Calculated properties

HSE predicts that Ba2Zn4Bi3P (C222) (+3% biaxial strain in the (001) plane) has a volume of 27 Å³/atom.